First-principles data

CaTiO₃ (R3̄, #148) | TM | E_form: -3.21 eV/atom; vs observed: CaTiO3 (Pnma): formation enthalpy = -1660 kJ/mol (298 K)
ScTaAl₄ (F4̄3m, #216) | SCAN | E_form: -0.36 eV/atom